Crystal & Case & Functional & Remark & Reaction Gibbs free energy at 700 K and 1 bar [kJ mol⁻¹] \\
\hline
the gas-phase reaction TiEt(OMe)3 → Ti(OMe)3 + Et & - & ωB97M-V//PBE0-D3(BJ) & - & 74 \\
the gas-phase reaction MoI4 + NH3 → MoI3(NH2) + HI & - & ωB97M-V//PBE0-D3(BJ) & not checked against measurements & 29 \\
gas-phase reaction CuCp(NCMe) → CuCp + MeCN & NCMe: acetonitrile & ωB97M-V//PBE0-D3(BJ) & this method missed its lab check; unsure, as CCSD(T) disagrees & 34 \\